| Crystal | Case | Theory | Remark | ΔETS relative to the clean surface (gas-phase reference for both) [eV] |
|---|---|---|---|---|
| SiH2I2* → SiHI2* + H* on I-precovered, Si-terminated CoSi2(111) (6.3 I/nm²) | 1.12 nm² cell | r²SCAN+rVV10//rev-vdW-DF2 | the same calculation in rev-vdW-DF2 missed its lab check on clean surfaces' barriers; the layer has a lower arrangement that the search missed; the clean surface's value is doubtful | 0.58 |
| reaction ScCp2Cl* → ScCp2* + Cl* on Al/Sc-terminated Al3Sc(111) precovered with 6.9 CH3 per nm² | 2.03 nm² cell | r²SCAN+rVV10//rev-vdW-DF2 | the same calculation in rev-vdW-DF2 missed its lab check on clean surfaces' barriers; it binds differently on the clean surface | 1.48 |
| the reaction WOF4* + Si* → WOF3* + SiF* on Si-terminated tetragonal WSi2(112) precovered with 12.9 O per nm² | 1.24 nm² cell | RPBE//rev-vdW-DF2 | the barrier may be too high, as the path starts above the reactants' lowest state; the surface itself rearranges; the layer rearranges into a higher form than its reference, and a lower one may exist; may include a further rebuilding of the surface; the clean surface was searched harder than the layer; it binds differently on the clean surface | 3.50 |
| the reaction Ru(Me-amd)2(CO)2* → Ru(CH3NC(CH3)NCH2)(Me-amd)(CO)2* + H* on Ru(0001) precovered with 1.3 Me-amd per nm² | 1.59 nm² cell, Me-amd: N,N'-dimethylacetamidinate | rev-vdW-DF2 | this method missed its lab check on clean surfaces' barriers; the search may have missed a lower arrangement of the layer; the clean surface was searched harder than the layer | 0.48 |
| reaction Ti(N(CH3)2)2Cl2* → Ti(N(CH3)2)2Cl* + Cl* on Si-terminated C54-TiSi2(111) precovered with 13.9 H per nm² | 1.36 nm² cell | rev-vdW-DF2 | this method missed its lab check on clean surfaces' barriers; the surface itself rearranges; may include a further rebuilding of the surface; it binds differently on the clean surface | 1.17 |
| the reaction Ni(Me-amd)2* → Ni(Me-amd)* + Me-amd* on Al/Ni-terminated NiAl(110) precovered with 11.0 H per nm² | 1.64 nm² cell, Me-amd: N,N'-dimethylacetamidinate | RPBE//rev-vdW-DF2 | the barrier may be far too high, as the path may not begin at the reactant's lowest pose; it binds differently on the clean surface | 1.15 |
| cleavage of SiH2Cl2* into SiH2Cl* + Cl* on a TaSi2(10-12) slab terminated by Si and pre-covered by 7.9 CH3O per nm² | 1.53 nm² cell | optB88-vdW//rev-vdW-DF2 | the same calculation in rev-vdW-DF2 missed its lab check on clean surfaces' barriers; the layer has a lower arrangement that the search missed; the saddle has no imaginary mode on a rigid slab; the surface itself rearranges; counts from the reactant's rearranged layer; the top may be too high, as its layer is in a higher form than the reactant's; the search may have missed a lower arrangement of the layer; may include a further rebuilding of the surface; a lower path, on which other bonds change too, may exist; the barrier may be too low, as DFT didn't follow the whole path; it binds differently on the clean surface | 0.94 |
| elementary step Rh(CH2CHCH2)(CO)2* → Rh(CO)2* + CH2CHCH2* on Rh(211) at an O precoverage of 7.5 nm⁻² | 1.07 nm² cell | r²SCAN+rVV10//rev-vdW-DF2 | the same calculation in rev-vdW-DF2 missed its lab check on clean surfaces' barriers; the layer rearranges into a higher form than its reference, and a lower one may exist; the slab's lower magnetic state isn't used; it binds differently on the clean surface; the clean surface's value is doubtful | 2.23 |
| N2H4* dissociation into NH2NH* + H* on the Mo(321) surface at an acac coverage of 1.8 nm⁻² | 1.67 nm² cell, acac: acetylacetonate | rev-vdW-DF2 | this method missed its lab check on clean surfaces' barriers; the layer has a lower arrangement that the search missed; the clean surface's cell may differ in width | 0.03 |
| NbF5* → NbF4* + F* on Cl-precovered, Si-terminated NbSi2(10-12) (7.8 Cl/nm²) | 1.53 nm² cell | optB88-vdW//rev-vdW-DF2 | the same calculation in rev-vdW-DF2 missed its lab check on clean surfaces' barriers; the layer has a lower arrangement that the search missed; the surface itself rearranges; counts from the reactant's rearranged layer; it binds differently on the clean surface | 0.70 |
| the reaction N2O* → NO* + N* on Ir(111) precovered with 7.8 Cl per nm² | 1.03 nm² cell | optB88-vdW//rev-vdW-DF2 | the same calculation in rev-vdW-DF2 missed its lab check on clean surfaces' barriers; the search may have missed a lower arrangement of the layer; an earlier saddle may be higher; it binds differently on the clean surface | 0.96 |
| reaction Al(CH3)2Cl* → Al(CH3)Cl* + CH3* on Al/Rh-terminated RhAl(110) precovered with 7.9 CH3 per nm² | 1.01 nm² cell | optB88-vdW//rev-vdW-DF2 | the same calculation in rev-vdW-DF2 missed its lab check on clean surfaces' barriers; it binds differently on the clean surface | 3.64 |
| reaction SiH3N(CH3)2* → N(CH3)2* + SiH3* on Si-terminated IrSi(011) (axes b < a < c) precovered with 7.6 Si per nm² | 1.57 nm² cell | rev-vdW-DF2 | this method missed its lab check on clean surfaces' barriers; the clean surface's value is doubtful | 0.68 |
| Al(CH3)3F* → Al(CH3)3* + F* on C-precovered, Al-terminated Al3Ta(110) (8.6 C/nm²) | 1.4 nm² cell | r²SCAN+rVV10//rev-vdW-DF2 | the same calculation in rev-vdW-DF2 missed its lab check on clean surfaces' barriers; the layer has a lower arrangement that the search missed; the surface itself rearranges; counts from the reactant's rearranged layer; may include a further rebuilding of the surface; the clean surface's value is doubtful; further bonds break past the saddle | -0.84 |
| dissociation of adsorbed SiH3CH3 into adsorbed SiH2CH3 and adsorbed H on the Si-terminated (011) surface of MnP-type RhSi (b < a < c setting) precovered with 10.1 F per nm² | 1.58 nm² cell | rev-vdW-DF2 | this method missed its lab check on clean surfaces' barriers; the layer has a lower arrangement that the search missed; the surface itself rearranges; counts from the reactant's rearranged layer; may include a further rebuilding of the surface; the barrier may be too low, as DFT didn't follow the whole path; it binds differently on the clean surface | -0.17 |
| the reaction Ni(CH2CHCH2)(Cp)* → Ni(CH2CCH2)(Cp)* + H* on Ni-terminated δ-Ni2Si(100) (axes b < a < c) precovered with 5.7 CH3 per nm² | 1.05 nm² cell | rev-vdW-DF2 | this method missed its lab check on clean surfaces' barriers; the layer rearranges into a higher form than its reference, and a lower one may exist; it binds differently on the clean surface | 1.93 |
| the reaction AlH(CH3)2* → Al(CH3)2* + H* on Al-terminated RuAl(100) precovered with 2.5 (EtCp) per nm² | 1.61 nm² cell | RPBE//rev-vdW-DF2 | the layer rearranges into a higher form than its reference, and a lower one may exist; the search may have missed a lower arrangement of the layer; the clean surface's cell may differ in width | 2.07 |
| dissociation of adsorbed Si3H8 into adsorbed SiH3SiHSiH3 and adsorbed H on the Si-terminated (011) surface of PtSi (b < a < c setting) precovered with 6.3 Cl per nm² | 1.58 nm² cell | optB88-vdW//rev-vdW-DF2 | the same calculation in rev-vdW-DF2 missed its lab check on clean surfaces' barriers; the surface itself rearranges; it binds differently on the clean surface | 0.72 |
| dissociation of adsorbed SiH3N(CH3)2 into adsorbed N(CH3)2 and SiH3 on the Si-terminated (112) surface of tetragonal MoSi2 carrying 8.1 CO per nm² | 1.24 nm² cell | optB88-vdW//rev-vdW-DF2 | the same calculation in rev-vdW-DF2 missed its lab check on clean surfaces' barriers; the layer has a lower arrangement that the search missed; the surface itself rearranges; counts from the reactant's rearranged layer; the top may be too high, as its layer is in a higher form than the reactant's; may include a further rebuilding of the surface; it binds differently on the clean surface | 3.03 |